First-principles data

Zr5CN4 (P6_3/mmc), (10-12) facet by r2SCAN meta-GGA => E_surf 2.2 J/m^2
LiAl5Sb4Te2 (C2), (50-2) facet by r2SCAN+rVV10 => E_surf 0.6 J/m^2
NaGd2Al3Si2O12 (I4_1/acd) by HSE06 hybrid DFT => calculated E_g 5.8 eV
In2SnO5 (Pnma) by HSE06 hybrid DFT => formation enthalpy -1.6 eV/atom
K3VO4 (I-42m) by r2SCAN meta-GGA => formation enthalpy -2.3 eV/atom
CuNi4O5 (I4/m) by r2SCAN+U => formation enthalpy -1.1 eV/atom
Hg3Bi2Sb2 (R-3m) by r2SCAN+D4 => calculated E_g 0.0 eV
TiRu3Ge2 (P-3m1) by r2SCAN meta-GGA => calculated E_g 0.0 eV
Sr3Ga2Ge4O14 (P321) by r2SCAN meta-GGA => hole self-trapping energy 0.89 eV, single-particle level of the hole polaron measured from the VBM 2.15 eV
Ca6GeAsN2 (P42/mnm) by r2SCAN meta-GGA => theoretical density 3.20 g/cm³, energy relative to competing phases 12 meV/atom, E_coh per atom 3.95 eV/atom, total DOS at the Fermi energy 0.40 per eV per atom
MgPtTe (F-43m) by r2SCAN meta-GGA => volume 21 Å3/atom
BaTa2Se4 (Pbcn) by r2SCAN+rVV10 => theoretical density 7.78 g/cm³, energy relative to competing phases 50 meV/atom, E_coh per atom 5.54 eV/atom